At the SevenNet-l3i5 (machine-learned potential) level, a (010)-oriented surface of Zr₂CoSi (Pmc2₁) (slab thickness = 5.3 Å) shows a surface energy σ of 1.90 J/m².

At the DFT (r2SCAN) level, a (101)-oriented surface of Zr₄Mn (I4/m) (slab thickness = 8.9 Å) shows a surface energy σ of 2.03 J/m².

At the DFT (PBEsol) level, a (100)-oriented surface of neptunium diarsenide (P4/nmm) (slab thickness = 9.8 Å) shows a ⟨d_NN⟩ of 2.741 Å, a film thickness (nucleus to nucleus) of 7.788 Å and a minimum interatomic distance of 2.683 Å.

At the hybrid DFT (HSE06) level, a (101)-oriented surface of Ta₄Pt₅Zn (P4/mmm) (slab thickness = 8.3 Å) (remark: doubtful: it includes the strain energy of another functional's geometry) shows a surface energy σ of 2.66 J/m².

At the r²SCAN+SOC level, BaIn₃Bi₂ (C2/m) shows a volume of 33.1 Å³ per atom.

According to DFT (r2SCAN), a Ca-for-Rb substitution (site 2 of 2) in Rb₄KH₅ (R-3m) (on 1 of 12 sublattice sites) has a cell parameter a of 4.160 Å, a unit-cell parameter c of 50.61 Å, an average distance from the impurity site to the 6 nearest atoms of 2.403 Å and a lattice volume change on a per-atom basis of -2.745 %.

According to hybrid DFT (HSE06), a neutral S vacancy (next to 1 Al, 1 Mg and 2 Ti) in Mg2Ti3AlS8 (R-3m) (28-atom cell) has an average DOS within approximately ±0.4 eV of the Fermi level of 0.056 states/eV per atom, a spin polarization near E_F of 70.12 %, a net μ_spin per cell of 8 μ_B and a maximum local spin moment of 1.224 μ_B.

According to HSE12s, a (100)-oriented surface of PtAl₃ (Pnma) (slab thickness = 3.4 Å) (remark: doubtful: it includes the strain energy of another functional's geometry) has a surface energy σ of 1.19 J/m².